Computed values

Q: What does r²SCAN+rVV10 give for the etch step (*O)2SiF2 + HF(g) + HF(g) → (*O)SiF3 + *OH + HF(g) (HF breaking the Si-O back bond, with a second HF as the proton's relay; once the site has reacted with 1 HF) on α-quartz SiO2(10-10) with 7.6 vicinal silanols per nm² (1.31 nm² cell)?
A: The final-state length of the newly formed Si–F bond is 1.58 Å and the final-state length of the newly formed O–H bond is 0.96 Å.

Q: What does a mean-field microkinetic model on rev-vdW-DF2 (worse than guessing on published processes) give for thermal ALD of ZrAl$_{3}$ on the Al-terminated ZrAl$_{3}$(110) surface of the D0₂₃ structure, with ZrCl$_{4}$, AlI$_{3}$ and H$_{2}$ as first, second and third reactants (doses: 10 Pa for 2 s then 100 Pa for 10 s then 100 Pa for 10 s, with 5 s purges) (remark: this model missed its lab check; saturation is unsure, as dense layers rebuild the surface; etching; that may be false, as this functional puts deposition too far uphill)?
A: The net areal density of Al atoms added per cycle at 300 °C is -0.88 atoms/nm² and the net areal density of Zr atoms added per cycle at 300 °C is -0.29 atoms/nm².

Task: estimate the r²SCAN with HSE06 band edges result for the F$_{\mathrm{P}}$ defect in 3C-gallium monophosphide (under the most favourable growth conditions for the dopant, Δμ_F = -3.88 eV and Δμ_P = -1.05 eV relative to the elemental phases) (remark: an unsure finite-size correction; not checked against measurements).
Answer: energy of formation for net charge -3 with the electron chemical potential at the VBM 8.65 eV and energy of formation for net charge -4 with the electron chemical potential at the VBM 11.32 eV

Q: What does HSE give for Sn on Al's site in rhombohedral LaAlO3 [R-3c] (in its lowest form at each charge) (remark: rough, as the host's stress is far from linear; not checked against measurements)?
A: The Fermi level above E$_{V}$ at which the stable charge state changes between +1 and -1, for a hydrostatic volume change of -1.5% is 5.406 eV and the Fermi level above E$_{V}$ at which the stable charge state changes between +1 and -1, for a hydrostatic volume change of +1.5% is 5.210 eV.

Q: What does rev-vdW-DF2 give for O-precovered Mo(321) (10.8 O per nm²) with adsorbed H$_{2}$ (1.11 nm² surface supercell)?
A: The minimum adsorbate–surface H–Mo distance is 1.99 Å.

Q: What does r²SCAN+rVV10 give for a wurtzite Al$_{0.86}$B$_{0.14}$N(0001) capacitor with short-circuited Pt(111) electrodes (MFM stack with abrupt interfaces, single-domain FE of 8 cation layers, lower-fraction cation in ordered zigzag chains, FCC platinum strained to the FE lattice) (remark: not checked against measurements; an electrode reconstructed)?
A: The out-of-plane electric field in the film (negative when opposite to the polarization) is -0.3 MV/cm.

Task: estimate the r²SCAN result for the Mg$_{\mathrm{Si}}$ defect in 3C-carborundum [F-43m] (total magnetic moment 2 μB for q = 0 and 1 μB for q = -1) (remark: such values missed their lab check).
Answer: emission FWHM at 0 K for electron capture in charge state 0 0.27 eV and emission linewidth at 0 K for hole capture by the -1 charge state 0.27 eV

Q: What does r²SCAN give for BAs (F-43m) with Mg on 1.56% of the B sites (5.7×10²⁰ cm⁻³) (periodic array of neutral dopants, at the undoped r2SCAN lattice, no spin-orbit coupling) (remark: not checked against measurements)?
A: The spectral weight of the band crossing E$_{F}$ after unfolding is 63 %, the Mg band character at E$_{F}$ is 2.3 % and the band weight on replaced host atom (undoped, at FS) is 0.7 %.

Q: What does GGA-PBEsol give for a coherent rutile TiO$_{2}$/SnO$_{2}$ multilayer with periodic (100) stacking (alternating slabs of 7 and 1 cation planes, no applied stress, P2, directions indexed on the ideal rutile cell) (remark: the same calculation in r2SCAN+rVV10 missed its lab check; the rutile cell can't hold a distortion that may lower it; functionals disagree on whether it's polar; the cell is polar, so this may be a frozen ferroelectric's response; undoped rutile TiO2 comes out much too soft)?
A: The a-axis soft-mode frequency is 168 cm⁻¹, the soft-mode frequency ω$_{s}$ in the b direction is 136 cm⁻¹, the wavenumber of the soft transverse optical phonon polarised along c is 77 cm⁻¹, the relative contribution of the soft mode to the lattice dielectric constant along a is 0.15, the soft-mode fraction of the ionic dielectric tensor component ε$_{ion}$,bb is 0.90 and the fractional soft-mode contribution to ε$_{ion}$ along c is 0.60.

Task: estimate the LC-ωPBE-D3(BJ)/SMD//B3LYP-D4 result for the solution-phase Si-Si bond oxidation of Si(SiH$_{3}$)F$_{2}$-SiH$_{3}$ (Si cluster model, oxidizer: H$_{2}$O$_{2}$, solvent: water) (stepwise oxidative pathway, 1 M etchant, 2 added explicit waters) (remark: this method missed its lab check; in ωB97M-V/SMD it lies below a neighboring minimum, so is no barrier from that side).
Answer: Gibbs energy of activation for TS1 measured from the separated reactants (Si-O formation and H transfer, 25 °C) 38.1 kJ mol⁻¹

Q: What does r²SCAN give for an In atom (bonded to 5 O; 3.38 Å from the defect) at an O vacancy holding two H (charge 0; as two H on metals; the missing O was bonded to 4 In; nearest metals In at 2.2 Å, In at 2.2 Å, In at 2.2 Å, In at 2.4 Å and In at 3.7 Å) in amorphous In-Ga oxide (In:Ga = 3:1) (remark: not checked against measurements; a learned potential made the glass; with the core hole its sign may differ)?
A: The initial-state In 1s core-level shift (CLS) from the mean In binding energy in the defect-free film is 0.25 eV and the ΔE$_{B}$(In 1s, initial state) with respect to the same site in the defect-free cell is -0.01 eV.

Task: estimate the r²SCAN result for the Zn$_{\mathrm{Hf}}$ defect in hafnon (hafnium(IV) silicate) (total magnetic moment 1 μB for q = -1 and 0 μB for q = -2) (remark: one charge is never the lowest (negative U); less sure for a partly filled level; from an extrapolated curve; such values missed their lab check).
Answer: reorganization energy in charge state -1, from the optimized geometry of charge state -2 0.42 eV and S$_{HR}$ in charge state -1, from the geometry of charge state -2 8.6